crystal & symmetry & case & method & remark & result \\
\hline
adsorbate-free Al(111) & - & Cl atom (bonded to 2 Al of the surface) of the adsorbed product of the step MoCl4* → MoCl3* + Cl* (earlier: MoCl5 dissociates at its bond to Cl), coverage = 0.91/nm2 & r²SCAN on r²SCAN+rVV10 geometries & the product may have lower forms & ground-state partial charge on Cl from Bader analysis -0.89 e; final-state partial charge on Cl from Bader analysis, including the charge of the core hole -0.19 e; Bader electrons gained by the adsorbate upon core-hole creation (overestimates the charge transfer) 0.39 \\
clean Si(100)-p(2×2) surface with asymmetric dimers & - & Cl atom (bonded to Si of the surface) of reacted BCl3 (split into BCl2 (on Si) and Cl (on Si)), coverage = 0.85/nm2 & r²SCAN on r²SCAN+rVV10 geometries & other products may be lower & ground-state partial charge on Cl from Bader analysis -0.76 e; final-state partial charge on Cl from Bader analysis, including the charge of the core hole -0.03 e; Bader electrons gained by the adsorbate upon core-hole creation (overestimates the charge transfer) 0.21 \\
bare, unpassivated (110) NiAl & - & Cl atom (bonded to Al and 2 Ni of the surface) of adsorbed atomic Cl, coverage = 1.08/nm2 & r²SCAN on r²SCAN+rVV10 geometries & - & ground-state partial charge on Cl from Bader analysis -0.72 e; final-state partial charge on Cl from Bader analysis, including the charge of the core hole -0.14 e; Bader electrons gained by the adsorbate upon core-hole creation (overestimates the charge transfer) 0.42 \\
adsorbate-free Pd(111) & - & Cl atom (bonded to 3 Pd of the surface) of the adsorbed product of the step MoO2Cl2 → MoO2Cl* + Cl*, coverage = 0.95/nm2 & r²SCAN on r²SCAN+rVV10 geometries & the product may have lower forms & ground-state partial charge on Cl from Bader analysis -0.38 e; final-state partial charge on Cl from Bader analysis, including the charge of the core hole 0.01 e; Bader electrons gained by the adsorbate upon core-hole creation (overestimates the charge transfer) 0.65 \\
added chlorine atom in amorphous MoN & - & in one cell, at the most stable site, with nearby atoms Mo 2.45, Mo 2.46, Mo 2.52, Mo 2.63, N 2.67, N 2.67 Å away & r2SCAN & a most stable site has a host atom moved to another place, and a lower one may have been missed; a learned potential made the glass & net Bader charge of the chlorine atom -0.66 e; approximate partial molar volume of chlorine (per atom) 8.2 Å³; maximum host-atom displacement (N atom) 2.93 Å \\
amorphous SiO$_2$ surface at a coverage of 4.1 OH per nm² & - & Cl atom (bonded to Al; accepting an H bond from O; one of 2 alike) of intact adsorbed AlMeCl2, coverage = 0.69/nm2 & r²SCAN on r²SCAN+rVV10 geometries & one small patch, and a learned potential made the glass; the surface is metastable, as it has a lower form & ground-state partial charge on Cl from Bader analysis -0.81 e; final-state partial charge on Cl from Bader analysis, including the charge of the core hole 0.03 e; Bader electrons gained by the adsorbate upon core-hole creation (overestimates the charge transfer) 0.08; CLS_max − CLS_min for Cl 2p3/2 over like atoms (initial state) 0.25 eV \\
bare W(110) & - & Cl atom (bonded to Mo) of intact adsorbed MoCl5, coverage 0.88 per nm² & r²SCAN on r²SCAN+rVV10 geometries & may be in another magnetic state; at best metastable, as a reacted form is lower; a charge-transfer final state, so the main line may lie higher & final-state partial charge on Cl from Bader analysis, including the charge of the core hole 0.01 e; Bader electrons gained by the adsorbate upon core-hole creation (overestimates the charge transfer) 0.86 \\
adsorbate-free Ru(0001) & - & Cl atom (bonded to B, and to Ru of the surface; one of 3 alike) of intact adsorbed BCl3, coverage = 0.99/nm2 & r²SCAN on r²SCAN+rVV10 geometries & at best metastable, as a reacted form is lower & ground-state partial charge on Cl from Bader analysis -0.60 e; final-state partial charge on Cl from Bader analysis, including the charge of the core hole -0.06 e; Bader electrons gained by the adsorbate upon core-hole creation (overestimates the charge transfer) 0.62 \\
adsorbate-free Mo(110) & - & Cl atom (bonded to Ta, and to 2 Mo of the surface; one of 2 alike) of intact adsorbed TaCl5, coverage = 0.89/nm2 & r²SCAN on r²SCAN+rVV10 geometries & at best metastable, as a reacted form is lower & ground-state partial charge on Cl from Bader analysis -0.63 e; final-state partial charge on Cl from Bader analysis, including the charge of the core hole -0.09 e; Bader electrons gained by the adsorbate upon core-hole creation (overestimates the charge transfer) 0.64 \\
Ir(111), with a quarter layer of O in fcc hollows (2×2) & - & Cl atom (in Cl3Si; bonded to Si; one of 2 alike) of reacted Si2Cl6 (split into Cl2Si (on Ir and O), Cl3OSi (with O from the slab, on Ir) and Cl (on Ir)), coverage 0.98 per nm² & r²SCAN on r²SCAN+rVV10 geometries & other products may be lower; a charge-transfer final state, so the main line may lie higher & final-state partial charge on Cl from Bader analysis, including the charge of the core hole -0.03 e; Bader electrons gained by the adsorbate upon core-hole creation (overestimates the charge transfer) 0.66 \\
an extra Cl atom in amorphous TaN & - & in one cell, at the highest saddle of the easiest endless path, with nearby atoms Ta 2.36, Ta 2.38, N 2.44, Ta 2.44, N 2.50, N 2.57, N 2.64, N 2.68, Ta 2.69 Å away & r2SCAN & a learned potential made the glass & net Bader charge of the chlorine atom -0.73 e; approximate partial molar volume of chlorine (per atom) 12.6 Å³; maximum host-atom displacement (N atom) 1.38 Å \\
(0001)-oriented β-Si$_3$N$_4$ with surface concentrations of 6.0 × 10¹⁴ OH/cm² and 6.0 × 10¹⁴ NH/cm² & - & Cl atom (bonded to Hf; accepting an H bond from N, accepting an H bond from O; one of 4 alike) of intact adsorbed HfCl4, coverage = 0.67/nm2 & r²SCAN on r²SCAN+rVV10 geometries & the surface is metastable, as it has a lower form; a bond of the surface opens & ground-state partial charge on Cl from Bader analysis -0.68 e; final-state partial charge on Cl from Bader analysis, including the charge of the core hole 0.05 e; Bader electrons gained by the adsorbate upon core-hole creation (overestimates the charge transfer) 0.13; CLS_max − CLS_min for Cl 2p3/2 over like atoms (initial state) 0.13 eV \\
bare m-HfO$_2$($\bar{1}$11) surface & - & Cl atom (bonded to Zr) of intact adsorbed ZrCl4, coverage = 0.76/nm2 & r²SCAN on r²SCAN+rVV10 geometries & partly dissociated, with a bond stretched by over 18% & ground-state partial charge on Cl from Bader analysis -0.61 e; final-state partial charge on Cl from Bader analysis, including the charge of the core hole 0.10 e; Bader electrons gained by the adsorbate upon core-hole creation (overestimates the charge transfer) 0.26 \\
pristine surface of amorphous InGaZnO$_4$ & - & Cl atom (bonded to Si, and to Zn of the surface) of intact adsorbed SiH2Cl2, coverage = 0.86/nm2 & r²SCAN on r²SCAN+rVV10 geometries & one small patch, and a learned potential made the glass; at best metastable, as a reacted form is lower & ground-state partial charge on Cl from Bader analysis -0.72 e; final-state partial charge on Cl from Bader analysis, including the charge of the core hole -0.01 e; Bader electrons gained by the adsorbate upon core-hole creation (overestimates the charge transfer) 0.17 \\
adsorbate-free Cu(111) & - & Cl atom (in Al2Cl5; bonded to Al, and to Cu of the surface; one of 2 alike) of reacted Al2Cl6 (split into Al2Cl5 (on Cu) and Cl (on Cu)), coverage = 1.14/nm2 & r²SCAN on r²SCAN+rVV10 geometries & other products may be lower & ground-state partial charge on Cl from Bader analysis -0.75 e; final-state partial charge on Cl from Bader analysis, including the charge of the core hole -0.07 e; Bader electrons gained by the adsorbate upon core-hole creation (overestimates the charge transfer) 0.71; CLS_max − CLS_min for Cl 2p3/2 over like atoms (initial state) 0.14 eV \\
amorphous Al2O3 with 7.2 OH per nm² & - & Cl atom (bonded to Sn; Cl-Sn 2.34 Å; one of 2 alike) of intact adsorbed SnCl4, coverage 0.90 per nm² & r²SCAN on r²SCAN+rVV10 geometries & one small patch, and a learned potential made the glass; the surface is metastable, as it has a lower form & ground-state partial charge on Cl from Bader analysis -0.57 e; final-state partial charge on Cl from Bader analysis, including the charge of the core hole 0.12 e; Bader electrons gained by the adsorbate upon core-hole creation (overestimates the charge transfer) 0.14; CLS_max − CLS_min for Cl 2p3/2 over like atoms (initial state) 0.28 eV \\
bare, unpassivated (110) RuAl & - & Cl atom (in Cl4W; bonded to W, and to Ru of the surface) of reacted WCl6 (split into Cl4W (on Al and Ru) and 2 × Cl (on Al and Ru)), coverage = 1.00/nm2 & r²SCAN on r²SCAN+rVV10 geometries & other products may be lower & ground-state partial charge on Cl from Bader analysis -0.50 e; final-state partial charge on Cl from Bader analysis, including the charge of the core hole -0.01 e; Bader electrons gained by the adsorbate upon core-hole creation (overestimates the charge transfer) 0.74 \\
bare Rh(111) & - & Cl atom (in ClSi; bonded to Si) of reacted SiCl2 (split into ClSi (on Rh) and Cl (on Rh)), coverage 1.01 per nm² & r²SCAN on r²SCAN+rVV10 geometries & other products may be lower & ground-state partial charge on Cl from Bader analysis -0.73 e; final-state partial charge on Cl from Bader analysis, including the charge of the core hole -0.08 e; Bader electrons gained by the adsorbate upon core-hole creation (overestimates the charge transfer) 0.91 \\
bare (010) surface of NiSi (space group Pnma, b < a and b < c) & - & Cl atom (bonded to Si of the surface) of reacted MoCl5 (split into Cl4Mo (on Ni and Si) and Cl (on Si)), coverage = 0.89/nm2 & r²SCAN on r²SCAN+rVV10 geometries & the thin slab distorts; the surface is metastable, as it has a lower form; other products may be lower & ground-state partial charge on Cl from Bader analysis -0.75 e; final-state partial charge on Cl from Bader analysis, including the charge of the core hole -0.07 e; Bader electrons gained by the adsorbate upon core-hole creation (overestimates the charge transfer) 0.47 \\
bare Ge(100), with buckled dimers (p(2×2)) & - & Cl atom (in Cl3Hf; bonded to Hf; Cl-Hf 2.30 Å) of the adsorbed product of the step HfCl4 → HfCl3* + Cl*, coverage 0.78 per nm² & r²SCAN on r²SCAN+rVV10 geometries & the product may have lower forms & ground-state partial charge on Cl from Bader analysis -0.59 e \\
Ni$_3$Al (trinickel aluminide) & Pm$\bar{3}$m, no. 221 & Cl bound to the Ni vacancy, Cl coordination: 4 Ni + 4 Al & r2SCAN & run without spin, though r2SCAN would give the crystal moments & Cl Bader charge -0.74 e; chlorine atomic volume V from Bader partitioning 14.5 Å³ \\
bare m-ZrO$_2$($\bar{1}$11) surface & - & Cl atom (bonded to 2 Zr of the surface) of the adsorbed product of the step MoO2Cl2 → MoO2Cl* + Cl*, coverage = 0.75/nm2 & r²SCAN on r²SCAN+rVV10 geometries & the product may have lower forms & ground-state partial charge on Cl from Bader analysis -0.71 e; final-state partial charge on Cl from Bader analysis, including the charge of the core hole 0.02 e; Bader electrons gained by the adsorbate upon core-hole creation (overestimates the charge transfer) 0.22 \\
Ta$_2$N (ditantalum nitride) & P$\bar{3}$1m, no. 162 & Cl$_{i}$ diffusion, at rest Cl takes a site of N and pushes that atom out, at the highest saddle for diffusion within the (001) plane, Cl next to 6 Ta and 4 N & r2SCAN & - & Cl Bader charge -1.01 e; chlorine atomic volume V from Bader partitioning 14.2 Å³ \\
bare CoSi2(111), ending in a Si-Co-Si trilayer & - & Cl atom (bonded to Si and Co of the surface; one of 2 alike) of reacted SOCl2 (split into OS (on Co and Si) and 2 × Cl (on Co and Si)), coverage 0.91 per nm² & r²SCAN on r²SCAN+rVV10 geometries & other products may be lower & ground-state partial charge on Cl from Bader analysis -0.66 e; final-state partial charge on Cl from Bader analysis, including the charge of the core hole -0.08 e; Bader electrons gained by the adsorbate upon core-hole creation (overestimates the charge transfer) 0.49 \\